crystal & symmetry & system & method & remark & r2SCAN transition-state energy for H₂S dissociation [eV] \\
\hline
Pd2MnSn & Fm-3m & (110) surface & r2SCAN meta-GGA & on (110), S next to Mn, H to Pd, at a higher saddle than the lowest, with the bond at 1.75 Å & -0.19 \\